| compound | space group | system | functional | Gd–N nearest-neighbour bond length for charge +1 [Å] | magnitude of the Gd displacement from its lattice site for defect charge +1 [Å] | Gd–N nearest-neighbour bond length for charge 0 [Å] | magnitude of the Gd displacement from its lattice site for defect charge 0 [Å] |
|---|---|---|---|---|---|---|---|
| Al₇GaN₈ | Cm, No. 8 | Gd_Ga, alloy with ordered site occupancies | HSE06 hybrid DFT | 2.16 | 0.16 | 2.17 | 0.05 |